Cu3AlTe4 in P-43m by r2SCAN → CIE 1976 lightness 40, CIE 1976 a* coordinate -7, CIELAB b* -19, CIE 1976 a,b chroma 21
Ag3PdF8 in R-3m by r2SCAN → mean combined spin moment of each Ag atom and the polarization it induces 0.26 μ_B
Fe5Ni in Cmmm by r2SCAN → magnetization M 2.44 μB/atom
La3RhGa3Ge2 in P-62m by r2SCAN → Re ε_r at 633 nm wavelength 11, imaginary part of the relative permittivity at 633 nm 29
Y8Ge5As in I-4 by r2SCAN → mean Bader atomic volume of yttrium 17.1 Å3, mean Bader atomic volume of germanium 34.7 Å3, mean Bader atomic volume of arsenic 33.7 Å3
Tl3LaCe2Se6 in C2/m by r2SCAN+rVV10 → distance between the nearest cerium and selenium atoms 2.98 Å, distance between the nearest lanthanum and selenium atoms 3.01 Å, distance between the nearest thallium and selenium atoms 3.31 Å
Zr3TiBi2 in Immm by r2SCAN → density of states at the Fermi level with spin-orbit coupling 0.40 per eV per atom
beta-Ag2Te in P21/c by r2SCAN → elastic stiffness constant C46 -0.5 GPa